Computed values

At the DFT (r2SCAN) level, indium on the aluminum site in monoclinic AlGaSc₂N₄ [P2/m, No. 10] (sublattice concentration 1/4) shows an a-axis lattice constant of 5.286 Å, a unit cell dimension b of 3.106 Å, a lattice constant c of 5.382 Å, an avg. dopant–NN distance (6 neighbors) of 2.235 Å and a lattice volume change on a per-atom basis of 2.814 %.
According to hybrid DFT (HSE06), the (010) surface of orthorhombic ordered Zr₀.₄Ti₀.₆N [Immm, No. 71] (film thickness 6.6 Å) has a theoretical bandgap energy of 0.0 eV.
According to optPBE-vdW, Hf2Ge [I4/mcm] has a DOS near EF (about ±0.2 eV) of 0.415 states/eV per atom.
According to r²SCAN+D4, arsenic on the bismuth site in tetragonal Sr₂Ca₂SbBiO [I4mm, No. 107] (sublattice concentration 1/5) has a ΔE_sub of -0.6 eV.